First-principles data

Task: estimate the r2SCAN result for the (11-1) surface of ScGa3N4 [Cm] (ending in ScGaN2 over Ga2N2, from the bulk band edges).
Answer: ionization potential (IP) 4.25 eV

Task: estimate the HSE06 result for the YNb3S6 (0001) surface [P6_3/mcm, No. 193] (top layer a half layer of Y, then 3 S, from the bulk band edges).
Answer: ionization potential (IP) 2.31 eV